First-principles data

formula; symmetry; functional; remark; mixing energy relative to LiAlS₂ and LiGaS₂ in the P-4m2 structure [meV/atom]
GaAl₂Li₃S₆; C2, No. 5; hybrid DFT (HSE06); doubtful: it includes the strain energy of another functional's geometry; 0.939